Calculated properties

Formula	Symmetry	System	Functional	Electron effective mass [m0]
half-Heusler TiNiGe	F-43m	+0.8% uniaxial strain along [111]	HSE06	0.64